First-principles data

[PET-MAD-S 1.6 (machine-learned potential)] B2NSb (space group R3m): volume = 12.4 Å³/atom